DFT results

Within r2SCAN meta-GGA, a Si_Al center in orthorhombic AlGa₃P₂As₂ (Amm2, orthorhombic) (1/4 substitution) is found to have a calculated largest spacing between adjacent energy levels near the Fermi level of 1.410 eV and a calculated ε(lowest unoccupied) − ε(highest occupied) of 0.000 eV.